Simulation summary

Ti6Bi2P (10-10) (P-62m, No. 189), 12.5 Å film; PBEsol; surface energy σ: 1.23 J m⁻²